Er₅O₁₂Rh₂ [C2/m] by Boltzmann equation in r2SCAN (remark: without scattering by electrons or spins) -> ratio of the best direction's lattice thermal conductivity to the worst's at 300 K by the Boltzmann equation in r2SCAN 1.63, lattice thermal conductivity in its worst direction at 300 K by the Boltzmann equation in r2SCAN 6.22 W/(m K), mean lattice thermal conductivity in r2SCAN at 300 K 8.01 W/(m K)
Nb₂O₉Sr₄ [P3̄c1] by DFT (r2SCAN) -> density 4.94 g/cm³, energy above competing phases 41 meV/atom, cohesive energy 6.17 eV/atom
ordered Mg₀.₂₅Cd₀.₇₅S [P4̄3m] by DFT (r2SCAN) -> electronic permittivity by r2SCAN 4.94
Nb₄O₁₅Sr₃Ti [Pc] by DFT (r2SCAN) -> net moment 0.0 μB/atom
CdGaSbTe [Pca21], (010) surface by r2SCAN+rVV10 -> ionization energy 4.9 eV
Ba₂O₅Sc₂ [Ima2] by DFT (r2SCAN) -> electronic permittivity by r2SCAN 3.98
GaGe₂Sb [I4̄2d] by DFT (r2SCAN) -> energy of formation 0.0 eV/atom
Bi₂S₂Te [R3̄m] by strained cells' levels (r2SCAN, without spin-orbit coupling) -> electrons' deformation potential 3.1 eV